Compound; System; Functional; Remark; Number of electrons accepted from the defect by the atoms of the top electrode itself, from Bader charge analysis
a shorted capacitor of polar (Pca21) Hf0.5Zr0.5O2 (001) between Ta-ended TaN(111) electrodes; 8 cation planes thick, ordered alloy, rock-salt TaN strained to fit the film, abrupt single-domain model, polarization counted from cubic fluorite, polarized from bottom to top, with one O moved from the film's outermost layer into the electrode at the top interface, one per 79 Å², neutral cell; r2SCAN+rVV10; "not checked against measurements; an electrode reconstructed; the defect may be spread over several sites"; -0.28